When Ti-site co-substituted SrTiO3 perovskite (1 Y + 1 Nb, 8-f.u. cell) (lowest arrangement found, stress-free, space group P1, pseudocubic axes a ≤ b ≤ c, single domain at 0 K and fixed strain) is calculated with r2SCAN+rVV10 with PBEsol's Born charges and ε∞ (remark: this method missed its lab check; the cell is polar, so this may be a frozen ferroelectric's response; omits the quantum motion that keeps real SrTiO3 non-polar), the lowest principal static permittivity is 44.5, the middle principal static permittivity is 62.2 and the highest principal static permittivity is 68.0.
When (La, Al) co-substituted perovskite SrTiO3 (1 La on Sr sites and 1 Al on Ti sites per 4 formula units) (lowest arrangement found, (001) film at 0% biaxial strain, space group P1, pseudocubic axes a ≤ b, single domain at 0 K and fixed strain) is calculated with r2SCAN+rVV10 with PBEsol's Born charges and ε∞ (remark: this method missed its lab check; for one orientation of the dopants; the cell is polar, so this may be a frozen ferroelectric's response; omits the quantum motion that keeps real SrTiO3 non-polar), the lowest principal static permittivity is 60.3, the middle principal static permittivity is 107 and the highest principal static permittivity is 301.
We ran LDA on anatase TiO2 with 2 Sc for Ti and 2 Sb for Ti in 8 formula units (lowest arrangement found, stress-free, space group P2221, the ideal anatase cell's axes a ≤ b, single domain at 0 K and fixed strain) (remark: the same calculation in r2SCAN+rVV10 missed its lab check) and found that its lowest principal static permittivity is 17.0, its middle principal static permittivity is 18.5 and its highest principal static permittivity is 19.5.
When perovskite SrHfO3 with 1 Al for Hf and 1 Nb for Hf in 8 formula units (lowest arrangement found, stress-free, space group P-1, pseudocubic axes a ≤ b ≤ c, single domain at 0 K and fixed strain) is calculated with r2SCAN+rVV10 with PBEsol's Born charges and ε∞ (remark: this method missed its lab check), the lowest principal static permittivity is 28.3, the middle principal static permittivity is 30.1 and the highest principal static permittivity is 48.8.
When Zr-substituted rutile TiO2 (2 Zr_Ti per 8-f.u. cell) (one quasi-random cell, stress-free, space group P1, the ideal rutile cell's axes a ≤ b, single domain at 0 K and fixed strain) is calculated with PBEsol (remark: the same calculation in r2SCAN+rVV10 missed its lab check; the cell is polar, so this may be a frozen ferroelectric's response; undoped rutile TiO2 comes out much too soft), the lowest principal static permittivity is 94.1, the middle principal static permittivity is 102 and the highest principal static permittivity is 136.
We ran r2SCAN+rVV10 with PBEsol's Born charges and ε∞ on perovskite SrTiO3 with 1 Sr for Ti and 1 O vacancy in 8 formula units (lowest arrangement found, stress-free, space group P1, pseudocubic axes a ≤ b ≤ c, single domain at 0 K and fixed strain) (remark: this method missed its lab check; the cell is polar, so this may be a frozen ferroelectric's response; omits the quantum motion that keeps real SrTiO3 non-polar) and found that its lowest principal static permittivity is 32.6, its middle principal static permittivity is 53.0 and its highest principal static permittivity is 70.4.
When rutile TiO2 with 3 Ge for Ti in 8 formula units (one quasi-random cell, stress-free, space group C2/m, the ideal rutile cell's axes a ≤ b, single domain at 0 K and fixed strain) is calculated with LDA (remark: the same calculation in r2SCAN+rVV10 missed its lab check; undoped rutile TiO2 comes out much too soft), the lowest principal static permittivity is 42.5, the middle principal static permittivity is 43.5 and the highest principal static permittivity is 64.4.
We ran PBEsol on rutile TiO2 with 2 Al for Ti and 1 O vacancy in 8 formula units (lowest arrangement found, (100) film at -1% biaxial strain, space group P1, the ideal rutile cell's axes, single domain at 0 K and fixed strain) (remark: the same calculation in r2SCAN+rVV10 missed its lab check; undoped rutile TiO2 comes out much too soft) and found that its lowest principal static permittivity is 28.1, its middle principal static permittivity is 29.8 and its highest principal static permittivity is 68.5.
We ran LDA on a rocksalt-structured MgO/BeO superlattice with (111) interfaces (5 and 1 cation planes in turn, stress-free, space group C2/m, pseudocubic axes a ≤ b ≤ c, single domain at 0 K and fixed strain) (remark: not checked against measurements; r2SCAN+rVV10 misses the rise in permittivity seen in real (Be,Mg)O films) and found that its lowest principal static permittivity is 8.31, its middle principal static permittivity is 9.52 and its highest principal static permittivity is 10.5.
When rutile TiO2 with 1 Al for Ti and 1 F for O in 8 formula units (lowest arrangement found, (101) film clamped to the lattice of RuO2, space group P1, the ideal rutile cell's axes, single domain at 0 K and fixed strain) is calculated with LDA (remark: the same calculation in r2SCAN+rVV10 missed its lab check; for one orientation of the dopants; undoped rutile TiO2 comes out much too soft), the lowest principal static permittivity is 62.5, the middle principal static permittivity is 92.6 and the highest principal static permittivity is 103.
When Ruddlesden-Popper Ca2TiO4 (stress-free, space group Pbca, the ideal Ruddlesden-Popper cell's axes a ≤ b, single domain at 0 K and fixed strain) is calculated with LDA (remark: the same calculation in r2SCAN+rVV10 missed its lab check), the lowest principal static permittivity is 17.5, the middle principal static permittivity is 58.1 and the highest principal static permittivity is 69.5.
We ran r2SCAN+rVV10 with PBEsol's Born charges and ε∞ on Ti-site co-substituted SrTiO3 perovskite (1 In + 1 Nb, 4-f.u. cell) (lowest arrangement found, stress-free, space group P1, pseudocubic axes a ≤ b ≤ c, single domain at 0 K and fixed strain) (remark: this method missed its lab check; functionals disagree on how polar it is; the cell is polar, so this may be a frozen ferroelectric's response; omits the quantum motion that keeps real SrTiO3 non-polar) and found that its lowest principal static permittivity is 56.5, its middle principal static permittivity is 77.7 and its highest principal static permittivity is 147.
We ran LDA on a rutile TiO2 supercell (8 formula units) containing 1 oxygen vacancy and 2 Y substituting for Ti (lowest arrangement found, (110) film at +2% biaxial strain, space group Imm2, the ideal rutile cell's axes a ≤ b, single domain at 0 K and fixed strain) (remark: the same calculation in r2SCAN+rVV10 missed its lab check; for one orientation of the dopants; undoped rutile TiO2 comes out much too soft) and found that its lowest principal static permittivity is 14.5, its middle principal static permittivity is 51.8 and its highest principal static permittivity is 79.4.
We ran LDA on a rutile cell of 8 TiO2 formula units with 1 Ti replaced with Al and 1 H inserted interstitially (lowest arrangement found, (110) film clamped to the lattice of RuO2, space group P1, the ideal rutile cell's axes a ≤ b, single domain at 0 K and fixed strain) (remark: the same calculation in r2SCAN+rVV10 missed its lab check; the cell is polar, so this may be a frozen ferroelectric's response; undoped rutile TiO2 comes out much too soft) and found that its lowest principal static permittivity is 56.9, its middle principal static permittivity is 117 and its highest principal static permittivity is 187.
We ran r2SCAN+rVV10 with PBEsol's Born charges and ε∞ on PbTiO3 perovskite ((001) film at 0% biaxial strain, space group Amm2, pseudocubic axes a ≤ b, single domain at 0 K and fixed strain) (remark: this method missed its lab check; functionals disagree over twofold along one direction; the cell is polar, so this may be a frozen ferroelectric's response) and found that its lowest principal static permittivity is 34.7, its middle principal static permittivity is 398 and its highest principal static permittivity is 570.
We ran LDA on Ge-substituted rutile TiO2 (1 Ge_Ti per 8-f.u. cell) ((001) film at -2% biaxial strain, space group C2/m, the ideal rutile cell's axes a ≤ b, single domain at 0 K and fixed strain) (remark: the same calculation in r2SCAN+rVV10 missed its lab check; undoped rutile TiO2 comes out much too soft) and found that its lowest principal static permittivity is 97.9, its middle principal static permittivity is 127 and its highest principal static permittivity is 191.